First-principles data

crystal & space group & theory & average bond length from Ag to its 6 closest atoms [Å] \\
\hline
monoclinic BaScAgSe$_{3}$ & P2$_{1}$/m, monoclinic & HSE & 2.749 \\